Calculations on near-interfacial V_O defect with one H atom added, a-HfO2 on a-SiO2 (distance from interface 1 into the amorphous SiO2: 1.5 Å) with HSE06 (remark: one site in one model; the defect moves or rebonds away from this site; includes a wider rearrangement of the stack; not checked against measurements) yield a binding energy (positive if bound) relative to interstitial H 4.0 Å into the amorphous SiO2, Fermi level at the CBM of amorphous HfO2 of 1.65 eV.